Computed values

At the ωB97M-V//ωB97X-D3(BJ) level, gaseous VO(OMe) (name: methoxooxovanadium) shows a V 4s AO contribution to the excess-electron MO (optimized anion) of 56 %, a V 3d AO contribution to the excess-electron MO (optimized anion) of 26 %, an O 2p AO contribution to the excess-electron MO (optimized anion) of 7 %, a proportion of the additional electron's orbital in the relaxed negative ion not described by the free atoms' occupied shells of 11 % and an RMS radius of the excess-electron orbital in the relaxed anion of 2.0 angstrom.